Simulation summary

transition-state theory on r2SCAN+rVV10 predicts that In_1 on clean MgO(100) (remark: this method missed its lab check on barriers; the search for paths was incomplete; only a scale, as the barrier is under 3 kT) has a hop frequency per pathway in the easiest direction at 25 °C of 1.6e+11 s⁻¹, a hop frequency per pathway in the easiest direction at 100 °C of 2.2e+11 s⁻¹, a hop frequency per pathway in the easiest direction at 250 °C of 3.1e+11 s⁻¹ and a hop frequency per pathway in the easiest direction at 400 °C of 3.9e+11 s⁻¹.
r2SCAN+rVV10 gives Zn-doped wurtzite BeO with Zn on 41.7% of cation sites (stress-free, one quasi-random Be28Zn20O48 cell, uniform polarization reversal through the layered hexagonal structure) (remark: not checked against measurements) a ferroelectric switching barrier of 254.3 meV per formula unit and an energy of the switched state relative to the initial state, with the dopant sites unchanged of 0.4 meV per formula unit.
HSE06 gives near-interfacial oxygen vacancy in the Si2N2O/Si(001) system (1.9 Å into the amorphous Si2N2O from interface 1, at a site bonded to 2 Si) (remark: one site in one model; this method missed its lab check) an A_iso(29Si) of the atom with the highest spin population, q = +1 of -898.9 MHz.
harmonic transition-state theory on optB88-vdW//rev-vdW-DF2 gives the surface reaction SiH3SiH2SiH2(a) → SiH3SiH2(a) + SiH2(a) on NiSi(010) terminated by both Ni and Si atoms (cell with b < a < c) (remark: the same calculation in rev-vdW-DF2 missed its lab check on barriers; an adsorbate has partly split; the barrier may be far too high, as the path may not begin at the reactant's lowest pose) a decadic logarithm of the forward rate coefficient in s⁻¹ at 200 °C of 5.1, a decadic logarithm of the forward rate coefficient in s⁻¹ at 300 °C of 6.5 and a decadic logarithm of the forward rate coefficient in s⁻¹ at 400 °C of 7.5.
LAK on r2SCAN geometries predicts that F-43m SiGe containing 3.7×10²⁰ cm⁻³ of Tl_Si defects (1.56% of Si sites) (ordered alloy, periodic array of neutral dopants, at the undoped r2SCAN lattice, no spin-orbit coupling) (remark: not checked against measurements) has an undoped-host L-valley offset EL − Ec of 0.451 eV and a doping-induced shift of the L valley relative to the conduction band edge of -0.007 eV.
HSE06 gives a chlorine dopant on an oxygen site paired with an oxygen vacancy defect (Cl(O)–v(O)) in m-ZrO2 (charge +2, spin 1/2, on the O site with 3 Zr at a mean 2.09 Å and the O site with 3 Zr at a mean 2.09 Å, about C1 symmetry, nucleus: Cl with 4 Zr at 2.43 to 3.01 Å and 4 O at 2.70 to 2.77 Å, part of the defect, 3.88 Å from the atom with the most spin) a ³⁵Cl quadrupole coupling constant of 13.5 MHz, an asymmetry parameter of the electric-field-gradient (EFG) tensor of 0.46, a spin-up minus spin-down electron count in the atom's Voronoi cell of 0.076 electrons, a local s-channel spin population (PAW-sphere projection) of 0.004 electrons, a p-orbital spin population in the atom's PAW sphere of 0.012 electrons and a d-projected spin magnetization within the atom's PAW sphere of 0.008 electrons.
CCSD(T)//ωB97X-D3(BJ) gives the gas-phase dissociation SnCl2(PMe3) → SnCl(PMe3) + Cl (remark: not checked against measurements) a bond dissociation energy D_0 of 3.99 eV.
DD-PBE0 on HSE06 geometries gives Al on Si's site next to B on Si's site in Si2N2O [Cmc21] (charge +1, spin 3/2, about C1 symmetry, nucleus: B with 1 O at 1.43 Å and 3 N at 1.54 to 1.66 Å, part of the defect, 1.59 Å from the atom with the most spin) a ¹¹B isotropic HFCC of -12.0 MHz, a ¹¹B anisotropic hyperfine constant b (A∥ = a + 2b) of 0.64 MHz and a spin-up minus spin-down electron count in the atom's Voronoi cell of -0.023 electrons.
dielectric-dependent range-separated hybrid r2SCAN predicts that Ta on S's site in free-standing monolayer 2H-WS2 (remark: such values missed their lab check) has an E(0/+1) - E_VBM of 1.42 eV, an E_CBM - E(0/+1) of 1.50 eV and a vacuum-referenced (+1/0) charge transition level of -5.01 eV.
r2SCAN with semicore states gives an O atom (bonded to 2 In and 2 Zn at 2.02 to 2.33 Å) in amorphous In-Zn-O with In:Zn = 1:2 (defect-free, quenched sample 3) (remark: such values missed their lab check; a learned potential made the glass) a ¹⁷O quadrupolar coupling constant C_Q of 1.57 MHz.
RPBE//rev-vdW-DF2 gives CH2CH* → CH2* + CH* on Al-terminated Ni2Al3(10-11) a forward activation barrier from the adsorbed reactant of 1.07 eV.
r2SCAN+rVV10 predicts that the etch step (*O)2SiF2 + Cl(g) → (*O)SiClF2 + *O• (Cl• breaking the Si-O back bond, from the Si side) on amorphous SiO2 film surface carrying 4.1 fluorine atoms per nm² (at a site where one Si atom starts bonded to F at 1.56, F at 1.58, O at 1.60, O at 1.61 Å, 1.45 nm² cell) (remark: this method missed its lab check on barriers; a lower path may exist; one patch of a glass that a learned potential made; one site of one small amorphous model; semilocal DFT tends to lower or remove radicals' barriers; the surface is metastable, as it has a lower form; without the halogen atom's spin-orbit coupling) has a transition-state energy relative to the separated reactants of 1.39 eV.
r2SCAN predicts that a phosphorus dopant on a sulfur site (P(S)) in zinc-blende ZnS [F-43m, #216] (charge -1, atom: S with 4 Zn at 2.31 to 2.38 Å, 3.8 Å from the defect) has a ground-state Bader charge of S of -0.94 e and a change in S Bader charge relative to the perfect crystal of 0.00 e.
r2SCAN predicts that a carbon dopant on a silicon site paired with a germanium dopant on a silicon site (C(Si)–Ge(Si)) in β-Si3N4 (in its lowest form at each charge) (remark: the supercell may bias an open shell's anisotropy; not checked against measurements) has a lowest of the three principal elastic dipole components, charge -1, Fermi level pinned to the VBM (positive = lattice dilation) of -7.1 eV, a middle eigenvalue of the elastic dipole tensor, charge state -1, EF at the valence band maximum (positive for lattice expansion) of -3.4 eV and a largest elastic dipole eigenvalue at charge -1, Fermi energy at the valence-band maximum (positive if the lattice expands) of 13.2 eV.
optB88-vdW//rev-vdW-DF2 gives SiH3Cl(ads) → SiH2Cl(ads) + H(ads) on Me-amd-precovered (3.2 nm⁻²) Co/Si-terminated CoSi(100) (1.56 nm² cell, Me-amd: N,N'-dimethylacetamidinate) (remark: the same calculation in rev-vdW-DF2 missed its lab check on clean surfaces' barriers; the layer has a lower arrangement that the search missed; the surface itself rearranges; the layer rearranges into a higher form than its reference, and a lower one may exist) a transition-state energy referenced to the vapour-phase reactant of -0.45 eV.
HSE06 on r2SCAN geometries predicts that a Ga atom (bonded to 5 O; to 4 O without the defect; 3.99 Å from the defect) at interstitial H (charge -1; as H on metal; nearest metals Ga at 1.5 Å, Ga at 2.2 Å, Ga at 2.7 Å, Ga at 2.8 Å and Ga at 2.9 Å) in amorphous-phase Ga2O3 (remark: such values missed their lab check; a learned potential made the glass; usually not the lowest form at this charge) has a C_Q (e²qQ/h) of ⁷¹Ga of -12.5 MHz.
r2SCAN gives an H atom (neighbours In at 1.72 Å (which has 3 O), In at 2.25 Å (5 O); nearest O at 2.40 and 2.46 Å) at interstitial H (charge -1; as H on metal; nearest metals In at 1.7 Å, In at 2.3 Å, Ga at 3.0 Å, In at 3.1 Å and Ga at 3.1 Å) in amorphous In-Ga-O with In:Ga = 1:2 (remark: such values missed their lab check, which had only other elements; a learned potential made the glass; usually not the lowest form at this charge) a nuclear quadrupole coupling constant C_Q of ²H of 0.061 MHz and an EFG tensor asymmetry of 0.27.
HSE06 gives a Ge dangling bond (backed by two Ge and one Si) with added NH2 near the interface of SiO2 on relaxed Si0.25Ge0.75(001) (0.5 Å into the Si0.25Ge0.75 from interface 2) (remark: one site in one model) a net spin magnetic moment in charge state 0 of 0.00 Bohr magnetons.
ωB97M-V//ωB97X-D3(BJ) predicts that the gas-phase ligand exchange SiH(N(CH3)2)3 + Si2H6 → SiH2(N(CH3)2)2 + CH3N(CH3)SiH2SiH3 (remark: not checked against measurements) has an enthalpy of reaction at 298 K of 33.1 kJ/mol, a ΔG_rxn (100 °C, 1 bar) of 19.8 kJ/mol, a ΔG_rxn (200 °C, 1 bar) of 16.6 kJ/mol, a ΔG_rxn (300 °C, 1 bar) of 13.4 kJ/mol and a ΔG_rxn (400 °C, 1 bar) of 10.3 kJ/mol.
PBEsol on r2SCAN geometries gives Cu in solid solution in Pd2Si [P-62m, #189] (rich limits set by the pure elements or spontaneous vacancies, ignoring other compounds) (remark: the same calculation in r2SCAN missed its lab check) an equilibrium activation energy for diffusion by the Pd vacancy mechanism, relative to its most stable site (Pd-rich limit) of 3.81 eV and an equilibrium activation energy Q for diffusion via Pd vacancies in the Si-rich limit, measured from its lowest-energy site of 1.52 eV.
RPBE gives the Σ3 (112)[1-10] symmetric tilt CSL boundary in CsCl-type RhAl with Al substituted by Ag (one solute atom per 0.87 nm²) (remark: not checked against measurements) a Rice-Wang change in cleavage work per impurity atom (negative when embrittling), impurity at its minimum-energy site on either cleaved surface of -0.46 eV.
r2SCAN gives B migration by the interstitial mechanism in Ta2C [P-3m1] (at the highest saddle for diffusion within the (001) plane, B next to 2 Ta) a closest B-Ta contact of 1.96 Å, a distance between the B atom and the closest Ta site of the perfect lattice of 1.51 Å and a jump length of B of 3.11 Å.
r2SCAN with HSE06 band edges gives Se on O's site in HfZrO4 [P21] (an ordered alloy, on the 2a site with 2 Zr + 1 Hf + 1 O neighbours at a mean 2.21 Å) a zero-phonon line for electron capture in charge state +2 of 3.57 eV, a lattice relaxation energy for electron capture by the +2 charge state of 2.39 eV, an average phonon energy for electron capture in charge state +2 of 45 meV, a lower-bound Huang-Rhys factor for capture of an electron by the defect with charge +2 of 52.6, a configuration-coordinate crossing-point barrier for electron capture by the +2 charge state of 0.15 eV and a PL band width W(300 K) for electron capture by the +2 state of 0.92 eV.
PBEsol on rescaled r2SCAN geometries gives the V_Al–N complex in AlTi2C [P63/mmc, #194] (N next to 2 Al and 2 Ti, including the vacancy's formation, N taken from N2 gas, removed Al referred to the pure element) (remark: not checked against measurements) a solution energy E_sol excluding zero-point energy of 1.49 eV and an energy of dissolution (r2SCAN ZPVE included) of 1.49 eV.